Computed values

With r²SCAN, we obtain for a (001) slab of lutetium dodecaboride (LuB12) (Fm-3m, No. 225) (3.7 Å thick film) a mean distance to the nearest neighbour of 1.736 Å, a distance between the film's outermost nuclei of 2.475 Å and a shortest distance between two atoms of 1.647 Å.
Calculations on a (10-10) slab of Sc-Pt-Cu-Ga compound Sc4PtCu2Ga (R-3m, No. 166) (6.6 Å thick film) with HSE (remark: doubtful: it includes the strain energy of another functional's geometry) yield a surface energy of 1.5 J/m2.
With r²SCAN, we obtain for a neutral H vacancy in TbC3O6H3 (R3m) (26-atom cell) a net spin moment of the cell of 13 μB and a largest spin moment on one atom of 5.846 μB.
Calculations on a (11-20) slab of Co-Cu-Al compound CoCu3Al6 (P3m1, No. 156) (4.1 Å thick film) with HSE (remark: doubtful: it includes the strain energy of another functional's geometry) yield a surface energy of 1.4 J/m2.
With GGA-PBEsol, we obtain for Ga5As3Se3 (Pmm2) an elastic Debye temperature of 264.3 K.
Calculations on CoNi2Cu (R-3m) with EAM (force field) yield a shear modulus (Hill average) of 74.50 GPa, a Young's modulus (Hill average) of 193.6 GPa, an elastic constant C11 of 287.1 GPa, an elastic constant C12 of 111.4 GPa, an elastic constant C13 of 86.44 GPa and an elastic constant C33 of 302.1 GPa.
Calculations on a neutral native Ga interstitial (Ga_i) in In3GaAs3Sb (P1, No. 1) (32-atom simulation cell, with respect to the elemental phases) with DFT-LDA (remark: doubtful: it includes the strain energy of another functional's geometry) yield a formation energy of 1.4 eV.
Calculations on W substituting for Mo in ZrNbMo (Imma) (25% W) with HSE yield a density of states within about 0.4 eV of the Fermi level of 0.901 states/eV per atom.
With mBEEF, we obtain for Sn substituting for Al in a sheet of AlCl3 (1 in 8) a net spin moment of the cell of 1 μB and a largest spin moment on one atom of 0.403 μB.
With r²SCAN, we obtain for the Ti-Mn-Ga compound TiMnGa4 (P4/mmm, No. 123) a density of states within about 0.4 eV of the Fermi level of 0.277 states/eV per atom.
Calculations on tantalum disulphide (TaS2) (R-3m, No. 166) with optB88-vdW yield a density of states within about 0.4 eV of the Fermi level of 0.484 states/eV per atom.
Calculations on Si substituting for As (site 1 of 3) in B6PAs3Sb2 (P3m1) (1 in 12) with DFT-LDA (remark: doubtful: it includes the strain energy of another functional's geometry) yield a substitution energy of 0.6 eV.
With GGA-PBEsol, we obtain for chromium aluminium carbide (Cr2AlC) (R3m, No. 160) a density of states within about 0.2 eV of the Fermi level of 0.844 states/eV per atom and a mean Fermi velocity of 2.520 10⁵ m/s.
Calculations on a neutral Ge-on-Ca antisite in Ca2RuNiGe2 (P-4m2) (24-atom cell, from the pure elements) with PET-MAD-S 1.6 (machine-learned potential) yield a formation energy of 1.9 eV.
With DFT-LDA, we obtain for substitutional Al on the In site (Al_In) (site 3 of 4) in In4Ga3As7 (indium gallium arsenide) (Cm, No. 8) (substituted fraction x = 1/12) (remark: doubtful: it includes the strain energy of another functional's geometry) a substitution energy of -0.5 eV.
With BLYP, we obtain for a (100) slab of Hf-Ga-Al compound Hf2Ga2Al (Fdd2, No. 43) (7.0 Å thick film) a density of states within about 0.2 eV of the Fermi level of 0.703 states/eV per atom.
With vdW-DF-C09, we obtain for W2Mo2S2Te5Se (Cm) (remark: doubtful: it includes the strain energy of another functional's geometry) an energy of mixing from WMoSSe3 and WMoSTe3 in the Pm structure of 2.205 meV/atom.
With OFR2, we obtain for a (101) slab of Zr-Ru-Rh compound Zr4RuRh (P4/mmm, No. 123) (12.5 Å thick film) a density of states within about 0.2 eV of the Fermi level of 0.884 states/eV per atom.
Calculations on Mo substituting for Mn in V2CrMn (P4/mmm) (1 in 8) with HSE yield a density of states within about 0.4 eV of the Fermi level of 0.503 states/eV per atom.
Calculations on a tetragonal double perovskite Cs2AgAuCl6(100) slab (14.4 Å thick film) with vdW-DF3-opt2 (remark: doubtful: it includes the strain energy of another functional's geometry) yield a surface energy of 0.2 J/m2.
With OFR2, we obtain for substitutional Te on the Br site (Te_Br) in HfCl2Br2 (P2/c, No. 13) (substituted fraction x = 1/12) (remark: doubtful: it includes the strain energy of another functional's geometry) a substitution energy of 2.8 eV.
Calculations on Sc2Hf2Co3 (R-3m) with GGA-PBEsol yield a formation energy of -0.3 eV/atom.
Calculations on Si substituting for N (site 6 of 8) in Sc4GaAl3N8 (Cm) (1 in 24) with GGA-PBEsol (remark: doubtful: the moment doesn't fit the electron count, so bands are partly filled on this k-mesh) yield a net spin moment of the cell of 0.778 μB and a largest spin moment on one atom of 0.046 μB.
Calculations on Ga4Al3P4As3 (Imm2, No. 44) with HSE yield a computed widest gap near the Fermi level of 1.841 eV and a computed gap between filled and empty levels of 1.841 eV.